First-principles data

- rhombohedral In<sub>2</sub>Ga<sub>2</sub>As<sub>3</sub>Sb (No. 160): GGA-PBE (remark: doubtful) calculated energy of the lowest unoccupied state relative to the highest occupied state 0.000 eV
- MoSSe (Cm), sheet, 2 layers: rSCAN calculated E<sub>g</sub>^dir 1.358 eV
- tetragonal ordered Hf<sub>0.8</sub>Zr<sub>0.2</sub>N (No. 139), substitutional tin on the hafnium site (site 2 of 2), dopant: Sn, 25%: GGA-PBEsol average DOS within approximately ±0.4 eV of the Fermi level 0.252 states/eV per atom
- epsilon-FeSi (P213), (001) surface, 6.7 Å film: r2SCAN+rVV10 (remark: doubtful) surface energy 3.02 J/m²
- TaNbW2S8 (Imm2): r2SCAN meta-GGA average DOS within approximately ±0.4 eV of the Fermi level 0.331 states/eV per atom
- orthorhombic ordered Ga<sub>0.5</sub>Al<sub>0.5</sub>N (No. 21), neutral aluminum vacancy, 32-atom supercell under -1.5% (110) biaxial strain ({100} of the parent cubic lattice): PBE+D3 M<sub>tot</sub> per cell 3 μ_B, largest on-site spin moment 0.690 μ_B
- monoclinic ordered Hf<sub>0.5</sub>Ti<sub>0.5</sub>O<sub>2</sub>(100) (No. 4), thickness t = 4.9 Å: HSE06 hybrid DFT calculated E<sub>g</sub>^dir 4.295 eV
- trigonal Mg<sub>2</sub>Zn<sub>4</sub>S<sub>3</sub>Te<sub>3</sub> (No. 156): GGA-PBEsol unit-cell edge length a 4.126 Å, c-axis length 20.14 Å
- trigonal TaMo<sub>3</sub>S<sub>5</sub>Se<sub>3</sub> (No. 156), substitutional indium on the molybdenum site (next to 6 S), dopant: In, 11.1%: rev-vdW-DF2 unit-cell edge length a 3.302 Å, c-axis length 24.87 Å, average of the 6 shortest interatomic distances from the doping site 2.644 Å, atomic volume change ΔΩ/Ω<sub>0</sub> 2.130 %
- rhombohedral ordered Mg<sub>0.5</sub>Zn<sub>0.5</sub>O(10-10) (No. 166), thickness t = 3.5 Å: PBE+D3(BJ) calculated energy band gap 1.52 eV [measured: Mg0.5Zn0.5O (alloy): band gap 4.5 eV (film)]
- TiPtSiGe (Pmc21), (010) surface, 6.5 Å film: r2SCAN meta-GGA average DOS within approximately ±0.2 eV of the Fermi level 0.518 states/eV per atom
- ScInN2 (P4/mmm): PW91 calculated energy band gap 0.37 eV
- monoclinic ordered AgBr<sub>0.5</sub>I<sub>0.5</sub>(100) (No. 12), thickness t = 6.4 Å: revPBE (remark: doubtful: the cells may differ in a second way, such as a distortion that only some of them made, so their differences needn't come from the stated change) electron affinity χ 4.54 eV
- tetragonal magnesium lead oxide (Mg<sub>3</sub>PbO<sub>4</sub>) (No. 107): rev-vdW-DF2 (remark: doubtful: the cell and its end members may not have kept one structure) energy relative to the composition-weighted average of PbO and MgO in their P4/nmm forms 43.19 meV/atom
- trigonal ordered Sn<sub>0.25</sub>Si<sub>0.25</sub>Ge<sub>0.5</sub> (No. 156): GGA-PBE unit-cell edge length a 4.158 Å, c-axis length 13.77 Å
- tetragonal HfWFe<sub>2</sub> intermetallic (No. 123), (110) surface plane, thickness t = 8.5 Å: RPBE (remark: doubtful) electron work function 4.07 eV